DFT results

We ran HSE06 hybrid DFT on Nb substituting for Ta (site 5 of 5) in Ta5WTiC7 (space group R3m) (20% Nb) and found that its electronic density of states near the Fermi level (within about 0.4 eV) is 0.278 states/eV per atom.
When a neutral vacant Si site (Va_Si) (5-fold site) in tetragonal thorium ruthenium silicide ThRuSi3 (space group I4mm, tetragonal) (25-atom host supercell) is calculated with HSEsol, the electronic density of states near the Fermi level (within about 0.4 eV) is 0.246 states/eV per atom.
When Ga4P2SbAs (space group Pm) is calculated with BEEF-vdW, the polycrystalline shear modulus in the Voigt-Reuss-Hill approximation is 39.05 GPa, the isotropic Young's modulus in the Voigt–Reuss–Hill (VRH) scheme is 95.99 GPa, the highest Γ-point phonon frequency of the simulation cell is 347.7 1/cm, the E_mix (ref. Ga2PSb and Ga2PAs, both Pmc21) is 13.58 meV per atom, the νH is 0.229 and the theoretical Vickers hardness (Hv, empirical model) is 5.896 GPa.
When the (001) face of tetragonal Cr-Co compound CrCo4 (space group I4/m, tetragonal) (slab thickness = 3.4 Å) is calculated with PET-OMat-S (machine-learned potential), the γ_surf is 2.72 J/m2.
We ran WC on the (100) face of tetragonal Ti-Ta-Cu compound TiTaCu (space group P4/nmm, tetragonal) (slab thickness = 9.5 Å) and found that its WF is 3.69 eV.
When a N dopant on a Si site (N_Si) (site 2 of 2) in tetragonal zirconium titanium platinum silicide ZrTiPt2Si2 (space group P-4m2, tetragonal) (substituted fraction x = 1/8) is calculated with BEEF-vdW, the computed highest occupied to lowest unoccupied eigenvalue gap is 0.000 eV.
We ran HSE03 on neutral antisite In on the Sc sublattice (In_Sc) in trigonal Sc-Cu-In compound ScCuIn (space group P31m, trigonal) (27-atom host supercell) and found that its electronic density of states near the Fermi level (within about 0.4 eV) is 0.362 states/eV per atom.
We ran HSE06 hybrid DFT on a neutral Cu interstitial (Cu_i) in monoclinic nickel silver copper oxide NiAg2CuO4 (space group P2/m, monoclinic) (vs. pure elements, 32 atoms/cell) (remark: doubtful: it includes the strain energy of another functional's geometry) and found that its formation enthalpy is 1.57 eV.